Computed values

## hexagonal ScOs2 (P63/mmc, No. 194)
WC results
density of states within about 0.4 eV of the Fermi level: 0.902 states/eV per atom

## trigonal HfNbN2 (P3m1, No. 156)
PBE results
density of states within about 0.4 eV of the Fermi level: 0.360 states/eV per atom

## trigonal La2Ni3PdZn3Ge3 (P3m1, No. 156)
PET-OMat-S (machine-learned potential) results
formation energy: -0.48 eV per atom

## TaMoCN (P3m1), (11-20) surface, 5.9 Å film
PBE results
mean distance to the nearest neighbour: 2.073 Å
distance between the film's outermost nuclei: 4.189 Å
shortest distance between two atoms: 2.023 Å

## LiNbO3-type InFeO3, cadmium dopant on an iron site, 12.5% Cd-doped
r2SCAN results
remark: not the ground state
density of states within about 0.4 eV of the Fermi level: 0.152 states/eV per atom
spin polarisation near the Fermi level: 99.91 %
net spin moment of the cell: 34 μB
largest spin moment on one atom: 4.127 μB

## tetragonal PbSn4Te5 (I4/mmm, No. 139), (110) slab, 12.9 Å thick film
SCAN results
ionization potential: 4.22 eV

## Ga2PSb (R-3m), (11-20) surface, 5.6 Å film
PET-OMat-S (machine-learned potential) results
surface energy: 0.46 J/m²

## monoclinic ordered HfS1.5Se0.5 (Cm, No. 8)
PBE+D3(BJ) results
mean spacing of the layers: 5.853 Å

## Zr2CO (P4/mmm), (110) surface, 9.2 Å film
PBEsol results
density of states within about 0.2 eV of the Fermi level: 0.402 states/eV per atom

## rhombohedral ordered InP0.5As0.5 (R3m, No. 160), neutral phosphorus-on-arsenic antisite defect, periodic cell with 28 atoms
LDA results
calculated gap between filled and empty levels: 0.000 eV

## L11 CoPt (R-3m, No. 166), zinc dopant on a cobalt site, 6.25% Zn-doped
WC results
density of states within about 0.4 eV of the Fermi level: 1.091 states/eV per atom
spin polarisation near the Fermi level: -58.71 %
net spin moment of the cell: 30.68 μB
largest spin moment on one atom: 1.854 μB

## monoclinic ordered In0.75Ga0.25N (Cm, No. 8), (010) slab, 5.2 Å thick film
PBEsol results
surface energy: 1.50 J/m²